First-principles data

[r²SCAN+rVV10] (0001)-oriented β-Si3N4 with surface concentrations of 6.0 × 10¹⁴ NH2/cm² and 6.0 × 10¹⁴ NH/cm², N atom (in C3H9AlNO; bonded to 2 H and Al) of the adsorbed product of the step N-AlMe(OiPr)* + NH3 → N-Al(NH2)(OiPr)* + CH4 (earlier: AlMe2(OiPr) monomer binds at N-H and loses Me as CH4), coverage 0.67 per nm² (remark: the product may have lower forms): bonded N–H distance = 1.01 Å, bonded N–Al distance = 1.85 Å, height above the topmost non-hydrogen atom of the adsorbate-free surface = 1.7 Å